Pb3S2Te (C2/c) / r2SCAN / calculated VBM–CBM gap: 0.81 eV
In2Ba3O6 (I4/mmm, no. 139), (001) biaxial strain, ε = -2.4% / r2SCAN (remark: doubtful) / reflectance at 589 nm: 14.13 % / 589 nm refractive index: 2.205